Computed values

| Compound | Symmetry | System | Theory | Remark | Result |
|---|---|---|---|---|---|
| Ta₂AlC | P6₃/mmc | fluorine trapped by the aluminum vacancy, F adjacent to 2 Al and 2 Ta | r2SCAN | - | QTAIM atomic charge q(F) -0.97 e; fluorine atomic volume V from Bader partitioning 11.1 Å^3 |
| clean Pt(111) surface | - | Cl atom (in Cl3Ti; bonded to Ti) of the adsorbed product of the step TiCl4 → TiCl3* + Cl*, surface coverage 0.94 nm⁻² | RPBE ΔSCF on r²SCAN+rVV10 geometries | its lab check passed, but had no case like this; the program warned about the relaxation's electronic state; the product may have lower forms | Cl 2p3/2 core-level binding energy (CLBE, Fermi-level reference, aligned to one measured peak) 198.03 eV |
| clean (101̄0)-oriented AlN surface | - | C atom (in C10H24N3W; bonded to 3 H and C; one of 6 alike) of reacted W(NtBu)2(NMe2)2 (split into C10H24N3W (on Al and N) and C2H6N (on Al)), surface coverage 0.59 nm⁻² | r²SCAN ΔSCF on r²SCAN+rVV10 geometries | not checked against measurements; other products may be lower | core-level C 1s binding-energy shift (relative to C bonded to 3 H and C in gaseous W(NtBu)2(NMe2)2) 0.15 eV; initial-state part of the C 1s shift (relative to C bonded to 3 H and C in gaseous W(NtBu)2(NMe2)2) 1.02 eV; final-state (screening) part of the C 1s shift (relative to C bonded to 3 H and C in gaseous W(NtBu)2(NMe2)2) -0.87 eV |
| dissociation of adsorbed (CH₃)₃CNH₂ into adsorbed CH₃C(CH₂)(CH₃)NH₂ and H on CH₂CHCH₂-precovered Ru(0001) (2.9 CH₂CHCH₂ per nm²) | - | 1.02 nm² surface supercell | rev-vdW-DF2 | - | breaking C-H bond distance at the TS 1.52 Å; magnitude of the imaginary vibrational wavenumber at the saddle point, slab kept rigid 970 cm-1; q_Bader(ads) at the TS -0.10 e; change in forward activation energy on including zero-point energy -0.14 eV |